Calculated properties

Compound	Case	Method	Remark	Result
ZrO2 + 6.25 at.% Si (cation basis), orthorhombic Pbca, antipolar	in-plane cell vectors of the polar phase's (111) plane scaled by +1% biaxial strain, own orientation of lowest energy, one special quasi-random Zr30Si2O64 cell	r²SCAN+rVV10	-	volume per cation site 33.85 Å³; average in-plane stress (positive = tensile, negative = compressive) 4.8 GPa
polar orthorhombic (Pca21) Hf0.5Zr0.5O2 with Ti on 12.5% of the cation sites	(001) film, in-plane biaxial strain 0%, a single quasi-random Hf14Zr14Ti4O64 configuration	r²SCAN+rVV10	-	volume per cation site 32.94 Å³; mean displacement of the anions along the polar axis from the cubic fluorite positions 0.275 angstrom; average in-plane stress (positive = tensile, negative = compressive) -0.1 GPa
monoclinic P21/c Hf0.5Zr0.5O2 with 6.25% cation-site Al doping and 1.56% of O sites vacant for charge compensation	in-plane cell vectors of the polar phase's (111) plane scaled by +1% biaxial strain, own orientation of lowest energy, one special quasi-random Hf15Zr15Al2O63 cell	r²SCAN+rVV10	the monoclinic phase is strongly distorted	volume per cation site 34.91 Å³; average in-plane stress (positive = tensile, negative = compressive) 4.7 GPa
gadolinium-doped Al0.83Sc0.17N, hexagonal BN-like polymorph with planarity enforced, 4.17% cation-site doping	relaxed lattice parameters and positions (zero stress), one Al38Sc8Gd2N48 SQS, no configurational averaging	r²SCAN+rVV10	-	volume per cation site 21.32 Å³; ratio of lattice constants c/a 1.266
t-phase (P42/nmc) HfO2 with La dopants on 6.25% of cation sites and both compensating (1.56%) and uncompensated (3.12%) vacancies on the O sublattice	relaxed lattice parameters and positions (zero stress), one Hf30La2O61 SQS, no configurational averaging	r²SCAN+rVV10	the tetragonal cell is distorted, and is tetragonal only on average	volume per cation site 33.52 Å³
wurtzite-type AlN with yttrium substituted on 50% of the cation sites	cell relaxed to zero stress, single Al24Y24N48 SQS, all units switched together via the layered hexagonal phase	r²SCAN+rVV10	-	volume per cation site at the transition state 26.91 Å³; c/a ratio at the saddle point 1.291; calculated Eg (at the transition state) 1.59 eV
ZrO2:La,Ge (antipolar Pbca, La = 12.5% of cations, Ge = 6.25% of cations, compensating V_O = 3.12% of O sites)	relaxed lattice parameters and positions (zero stress), one Zr26La4Ge2O62 SQS, no configurational averaging	r²SCAN+rVV10	the antipolar phase is strongly distorted	volume per cation site 34.90 Å³
P42/nmc tetragonal HfO2 containing 9.38% yttrium and 9.38% phosphorus on the metal sites	relaxed lattice parameters and positions (zero stress), one Hf26Y3P3O64 SQS, no configurational averaging	r²SCAN+rVV10	the tetragonal cell is distorted, and is tetragonal only on average	volume per cation site 33.44 Å³
antipolar orthorhombic (Pbca) Hf0.5Zr0.5O2 with Co on 6.25% of the cation sites and compensating vacancies on 3.12% of the O sites	stress-free, one quasi-random Hf15Zr15Co2O62 cell	r²SCAN+rVV10	-	volume per cation site 33.22 Å³; total magnetization of the cell, spin only, initialized ferromagnetically 6 μB
Hf0.5Zr0.5O2 + 12.5 at.% C (cation basis), orthorhombic Pbca, antipolar	relaxed lattice parameters and positions (zero stress), one Hf14Zr14C4O64 SQS, no configurational averaging	r²SCAN+rVV10	-	volume per cation site 33.54 Å³
La-doped polar orthorhombic ZrO2 (Pca2₁) with La on 6.25% of cation sites and charge-compensating vacancies on 1.56% of O sites	(001) film, in-plane biaxial strain -1%, a single quasi-random Zr30La2O63 configuration	r²SCAN+rVV10	-	volume per cation site 34.11 Å³; mean displacement of the anions along the polar axis from the cubic fluorite positions 0.285 angstrom; average in-plane stress (positive = tensile, negative = compressive) -4.2 GPa
Hf0.5Zr0.5O2 in the tetragonal P42/nmc structure with Be replacing 3.12% of the cations, charge-balanced by vacancies on 1.56% of the O sites	in-plane cell vectors of the polar phase's (111) plane scaled by 0% biaxial strain, own orientation of lowest energy, one special quasi-random Zr16Hf15BeO63 cell	r²SCAN+rVV10	the tetragonal cell is distorted, and is tetragonal only on average	volume per cation site 33.23 Å³; average in-plane stress (positive = tensile, negative = compressive) -0.1 GPa